Computed values

1. Ni2Dy5Sb (No. 140): r²SCAN mean Bader basin volume (Dy) 20.5 Å³, mean Bader basin volume (Ni) 25.1 Å³, mean Bader basin volume (Sb) 39.0 Å³